Within DFT (PBEsol), the (100) face of tetragonal LaZn₃Al [No. 107] (film thickness 8.6 Å) is found to have a surface energy per unit area of 1.29 J/m2. Within DFT (PBEsol), a Sc-for-Nb substitution (Sc(Nb)) in cubic Nb₃Rh [No. 223] (sublattice concentration 1/24) is found to have a density of states within about 0.4 eV of the Fermi energy of 0.870 states/eV per atom. Within r2SCAN meta-GGA, trigonal Li₃CeSb₂ [No. 164] is found to have a magnetic moment of 0.17 μB/atom. The (100) face of monoclinic CaIrB [No. 12] (film thickness 10.4 Å) was studied in r2SCAN meta-GGA, where its electron work function equals 4.08 eV. A Ni-for-Al substitution (Ni(Al)) in hexagonal YScPt₄Al₂ [No. 187] (sublattice concentration 1/8) was studied in HSE06 hybrid DFT, where its density of states within about 0.4 eV of the Fermi energy equals 0.419 states/eV per atom. Within DFT-LDA, a nanosheet of rhombohedral SnZnSSe [No. 160] (2-layer) (remark: doubtful) is found to have an electron affinity of 4.28 eV. Within DFT (PBEsol), Hf4Ti3C2N5 [R3m] is found to have an a-axis lattice constant of 3.131 Å and a lattice constant c of 53.24 Å. Within r2SCAN meta-GGA, a Co-for-Pd substitution (Co(Pd)) in tetragonal MgScPd₄Ga₂ [No. 123] (sublattice concentration 1/16) is found to have a substitution energy E_sub of 1.17 eV. Br substituting for Se (site 4 of 4) in InGaSe2 [P3m1] (1 in 16) was studied in rev-vdW-DF2, where its substitution energy E_sub equals 0.32 eV. Within DFT-LDA, monoclinic Ba₂Cu₃AuP₈ [No. 5] (remark: doubtful: it includes the strain energy of another functional's geometry) is found to have an excess enthalpy over a mechanical mixture of Fddd BaAu₂P₄ and Fddd BaCu₂P₄ of 0.763 meV/atom. Within r2SCAN meta-GGA, the (10-10) surface of IrAl6Si2 [P-62m] (11.5 Å film) is found to have an average distance from each atom to its closest neighbor of 2.496 Å, a geometric slab thickness excluding atomic radii of 9.812 Å and a shortest interatomic distance of 2.426 Å. The (010) face of monoclinic CaAu₃Sn₃ [No. 11] (film thickness 7.0 Å) was studied in HSE06 hybrid DFT (remark: doubtful: it includes the strain energy of another functional's geometry), where its surface energy per unit area equals 0.55 J/m2. A neutral Nb-on-Ru antisite defect (Nb(Ru)) (13-fold site) in tetragonal NbRu₃Si₂ [No. 123] (relative to the pure elements, supercell of 24 atoms) was studied in DFT (PBEsol), where its E_f equals 1.35 eV. The (112̄0) face of rhombohedral Cs₂K₂HgSb₂ [No. 166] (film thickness 9.1 Å) was studied in DFT-LDA (remark: doubtful: it includes the strain energy of another functional's geometry), where its surface energy per unit area equals 0.31 J/m2. A Bi-for-In substitution (Bi(In)) (4-fold site) in cubic Pt₃In₇ [No. 229] (sublattice concentration 1/28) was studied in HSE06 hybrid DFT, where its substitution energy E_sub equals 0.89 eV. A neutral Pd-site vacancy (V(Pd)) in tetragonal SrPdSn₃ [No. 107] (25 atoms per supercell) was studied in HSE06 hybrid DFT, where its density of states within about 0.4 eV of the Fermi energy equals 0.300 states/eV per atom. Within HISS, the (110) face of tetragonal TiNb [No. 139] (film thickness 14.7 Å) is found to have an electron work function of 3.35 eV. Within r2SCAN meta-GGA, the (110) face of tetragonal BeSnSb₂ [No. 122] (film thickness 14.9 Å) is found to have an ionization energy of 4.70 eV. hexagonal TiS₂ [No. 186] was studied in rVV10, where its ΔEf equals -1.44 eV atom⁻¹. Experimentally, TiS2 (A (low-temperature solid), P-3m1) has a formation enthalpy of -407.1 kJ/mol, or -1.4064 eV/atom (298 K). Within DFT-LDA, the (110) surface of Y4ZnAl3 [P4/mmm] (5.0 Å film) (remark: doubtful: it includes the strain energy of another functional's geometry) is found to have a surface energy per unit area of 1.38 J/m2. Within r2SCAN meta-GGA, the (112̄0) face of hexagonal Ba₂Au₂SnAs [No. 187] (film thickness 6.9 Å) is found to have a density of states within about 0.2 eV of the Fermi energy of 0.759 states/eV per atom. orthorhombic CaAg₂GeF₈ [No. 65] was studied in HSE06 hybrid DFT, where its a-axis lattice constant equals 7.449 Å, its length of lattice vector b equals 7.799 Å, its lattice constant c equals 6.741 Å, its crystal density equals 4.075 g/cm³, its average distance from each atom to its closest neighbor equals 1.982 Å and its shortest interatomic distance equals 1.787 Å. orthorhombic SrAu₃Sn₃ [No. 59] was studied in HSE06 hybrid DFT, where its calculated electronic band gap equals 0.00 eV. Within HSE06 hybrid DFT, tetragonal Ti₄MoRh₁₁ [No. 123] (pair in the middle configuration) (remark: doubtful: it includes the strain energy of another functional's geometry) is found to have a pairwise interaction energy ΔE_int (positive = repulsive) of 0.256 eV. The (110) face of tetragonal IrRhGe₄ [No. 141] (film thickness 6.2 Å) was studied in r2SCAN meta-GGA, where its average distance from each atom to its closest neighbor equals 2.501 Å, its geometric slab thickness excluding atomic radii equals 4.200 Å and its shortest interatomic distance equals 2.463 Å. tetragonal Ca₂PtAuN [No. 123] was studied in DFT (PBEsol), where its density of states within about 0.4 eV of the Fermi energy equals 0.419 states/eV per atom. Within r2SCAN+D3(BJ), a nanosheet of monoclinic TeSe₂ [No. 5] (number of layers: 1) is found to have an ionization energy of 5.66 eV. The (112̄0) face of rhombohedral BaOsF₆ [No. 166] (film thickness 7.5 Å) was studied in r2SCAN+rVV10, where its magnetic moment equals 0.25 μB/atom. Within DFT-LDA, the (110) face of tetragonal VNi₂Ga [No. 123] (film thickness 3.7 Å) is found to have a density of states within about 0.2 eV of the Fermi energy of 1.150 states/eV per atom. Within HSE06 hybrid DFT, a Si-for-Ga substitution (Si(Ga)) in cubic In₃GaBi₄ [No. 215] (sublattice concentration 1/4) is found to have a density of states within about 0.4 eV of the Fermi energy of 0.369 states/eV per atom. Within r2SCAN+SOC, Sn substituting for Al in Mo3Co3Al2 [R32] (1 in 8) is found to have a density of states within about 0.4 eV of the Fermi energy of 0.871 states/eV per atom. Within HSEsol, monoclinic Ta₄MoWO₁₂ [No. 12] is found to have a largest local magnetic moment (spin contribution) of 1.994 μ_B.